First-principles data

CsRb2TaSe4 [#121]
functional: optB88-vdW
heat of formation: -1.2 eV/atom

HfCuNiAl [#186]
functional: AM05
heat of formation: -0.5 eV/atom